DFT results

Crystal, Space group, Theory, Long-wavelength refractive index, Optical permittivity ε_opt, RI at 589 nm, Long-wavelength birefringence, Δn at 589 nm, Lowest photon energy with direct absorption coefficient α_dir ≥ 1 μm⁻¹ [eV]
trigonal Mo2SrBa3O9, "P-3m1, trigonal", r2SCAN+U shifted to the HSE06 gap, 2.33, 5.44, 2.19, 0.040, 0.165, 1.42
orthorhombic NbBa5N5, "Pbcm, orthorhombic", r2SCAN shifted to the HSE06 gap, 2.51, 6.29, 2.76, 0.021, 0.036, 2.43